Simulation summary

CuRh₃Zn₂, slab cut parallel to the (010) plane, thickness ≈ 13 Å, indexed as {110} in the underlying cubic cell, Ag substituted for the outermost Cu | r2SCAN | density of states within about 0.2 eV of the Fermi energy 1.109 states/eV per atom
MgRhPdZn [F-43m], (110) surface, 6.4 Å film | PBEsol | density of states within about 0.2 eV of the Fermi energy 0.444 states/eV per atom
hexagonal close-packed Ba | r2SCAN | density of states within about 0.2 eV of the Fermi energy 1.587 states/eV per atom | mean Fermi speed 2.672 10⁵ m/s
Hf₃Ni₂Ta(110) surface [Fmm2, No. 42], 6.6 Å thick film | r2SCAN | density of states within about 0.2 eV of the Fermi energy 1.008 states/eV per atom